formula; space group; functional; volume [Å³/atom]
PdBaPO₆; P312; r²SCAN+rVV10; 13.4